Crystal	Space group	Case	Theory	Volume per atom [Å³/atom]
SiSn	R3m	(0001)-plane biaxial strain: -1%	PBE	27.8